DFT results

TiNiSi4 (P4/mmm, #123), +0.8% biaxial strain in the (100) plane by r²SCAN → mean atomic volume 15 Å^3/atom
Ca4Sn2Se5S (C2, #5) by GGA-PBEsol → mh* (harmonic average over directions) 0.252 m_e, Voigt–Reuss–Hill shear modulus 30.96 GPa, Young's modulus (Voigt–Reuss–Hill average) 77.98 GPa, ω_max(Γ) of the simulation cell 223.9 cm-1, ΔE_mix vs. Immm Ca2SnS3 and Immm Ca2SnSe3 3.959 meV per atom, ν_VRH 0.260